Calculated properties

gaseous AlH2I, 10 Pa partial pressure, N2 buffer gas at 100 Pa; unimolecular rate theory on CCSD(T)//PBE0-D3(BJ) (remark: the same calculation in ωB97M-V missed its lab check on main-group rates); log10 of the total first-order rate constant for one-step unimolecular decomposition, in s⁻¹, at 100 °C -24.0; log10 of the total first-order rate constant for one-step unimolecular decomposition, in s⁻¹, at 200 °C -16.6; log10 of the total first-order rate constant for one-step unimolecular decomposition, in s⁻¹, at 300 °C -11.8; log10 of the total first-order rate constant for one-step unimolecular decomposition, in s⁻¹, at 400 °C -8.5; temperature at which the total single-step unimolecular decomposition rate constant reaches 0.01 s⁻¹ 760 °C
gaseous AlH2(CH3), 10 Pa partial pressure, N2 buffer gas at 100 Pa; unimolecular rate theory on r2SCAN-D4//PBE0-D3(BJ) (remark: the same calculation in ωB97M-V missed its lab check on main-group rates); log10 of the total first-order rate constant for one-step unimolecular decomposition, in s⁻¹, at 100 °C -24.3; log10 of the total first-order rate constant for one-step unimolecular decomposition, in s⁻¹, at 200 °C -16.3; log10 of the total first-order rate constant for one-step unimolecular decomposition, in s⁻¹, at 300 °C -11.1; log10 of the total first-order rate constant for one-step unimolecular decomposition, in s⁻¹, at 400 °C -7.5; temperature at which the total single-step unimolecular decomposition rate constant reaches 0.01 s⁻¹ 635 °C
gaseous Al(CH3CH(CH2)CH3)I2, 10 Pa partial pressure, N2 buffer gas at 100 Pa; unimolecular rate theory on ωB97M(2)//PBE0-D3(BJ) (remark: the same calculation in ωB97M-V missed its lab check on main-group rates); log10 of the total first-order rate constant for one-step unimolecular decomposition, in s⁻¹, at 100 °C -4.2; log10 of the total first-order rate constant for one-step unimolecular decomposition, in s⁻¹, at 200 °C -0.6; log10 of the total first-order rate constant for one-step unimolecular decomposition, in s⁻¹, at 300 °C 1.7; log10 of the total first-order rate constant for one-step unimolecular decomposition, in s⁻¹, at 400 °C 3.3; temperature at which the total single-step unimolecular decomposition rate constant reaches 0.01 s⁻¹ 155 °C
gaseous SiH2F2, 10 Pa partial pressure, N2 buffer gas at 100 Pa; unimolecular rate theory on ωB97M-V//PBE0-D3(BJ) (remark: this method missed its lab check on main-group rates); log10 of the total first-order rate constant for one-step unimolecular decomposition, in s⁻¹, at 100 °C -36.5; log10 of the total first-order rate constant for one-step unimolecular decomposition, in s⁻¹, at 200 °C -25.9; log10 of the total first-order rate constant for one-step unimolecular decomposition, in s⁻¹, at 300 °C -18.9; log10 of the total first-order rate constant for one-step unimolecular decomposition, in s⁻¹, at 400 °C -14.1
gaseous Al(C2H5)2Cl, 10 Pa partial pressure, N2 buffer gas at 100 Pa; unimolecular rate theory on r2SCAN-D4//PBE0-D3(BJ) (remark: the same calculation in ωB97M-V missed its lab check on main-group rates); log10 of the total first-order rate constant for one-step unimolecular decomposition, in s⁻¹, at 100 °C -4.6; log10 of the total first-order rate constant for one-step unimolecular decomposition, in s⁻¹, at 200 °C -0.9; log10 of the total first-order rate constant for one-step unimolecular decomposition, in s⁻¹, at 300 °C 1.6; log10 of the total first-order rate constant for one-step unimolecular decomposition, in s⁻¹, at 400 °C 3.3; temperature at which the total single-step unimolecular decomposition rate constant reaches 0.01 s⁻¹ 165 °C
gaseous IrO2, 10 Pa partial pressure, N2 buffer gas at 100 Pa; unimolecular rate theory on CCSD(T)//PBE0-D3(BJ) (remark: the same calculation in ωB97M-V missed its lab check on main-group rates; a large T1 diagnostic; the program warned about an electronic state); log10 of the total first-order rate constant for one-step unimolecular decomposition, in s⁻¹, at 100 °C -58.0; log10 of the total first-order rate constant for one-step unimolecular decomposition, in s⁻¹, at 200 °C -43.8; log10 of the total first-order rate constant for one-step unimolecular decomposition, in s⁻¹, at 300 °C -34.5; log10 of the total first-order rate constant for one-step unimolecular decomposition, in s⁻¹, at 400 °C -28.0
gaseous SiH3OH, 10 Pa partial pressure, N2 buffer gas at 100 Pa; unimolecular rate theory on ωB97M(2)//PBE0-D3(BJ) (remark: the same calculation in ωB97M-V missed its lab check on main-group rates); log10 of the total first-order rate constant for one-step unimolecular decomposition, in s⁻¹, at 100 °C -25.5; log10 of the total first-order rate constant for one-step unimolecular decomposition, in s⁻¹, at 200 °C -17.3; log10 of the total first-order rate constant for one-step unimolecular decomposition, in s⁻¹, at 300 °C -11.9; log10 of the total first-order rate constant for one-step unimolecular decomposition, in s⁻¹, at 400 °C -8.2; temperature at which the total single-step unimolecular decomposition rate constant reaches 0.01 s⁻¹ 675 °C
gaseous Al(C2H5)2(acac), 10 Pa in 100 Pa of N2, acac: acetylacetonate; unimolecular rate theory on ωB97M-V//PBE0-D3(BJ) (remark: this method missed its lab check on main-group rates); log10 of the total first-order rate constant for one-step unimolecular decomposition, in s⁻¹, at 100 °C -18.7; log10 of the total first-order rate constant for one-step unimolecular decomposition, in s⁻¹, at 200 °C -11.9; log10 of the total first-order rate constant for one-step unimolecular decomposition, in s⁻¹, at 300 °C -7.4; log10 of the total first-order rate constant for one-step unimolecular decomposition, in s⁻¹, at 400 °C -3.7; temperature at which the total single-step unimolecular decomposition rate constant reaches 0.01 s⁻¹ 455 °C